Computed values

1. Ru at the Σ7 (321)[-111] symmetric tilt grain boundary in fcc Ir, substituting for Ir, 3.62 solute atoms per nm²: LAK + Landauer transport (remark: the same calculation in r2SCAN missed its lab check on pure metals' clean boundaries; the solute hardly binds there; the solute's site lies off the boundary plane; may not be converged) solute-induced increase in specific grain boundary resistance 0.066 fΩ m², specific resistance 0.883 fΩ m², mean electron reflection probability 63.5 %, conductance per area from the Landauer formula 0.7198 ×10¹⁵ S/m²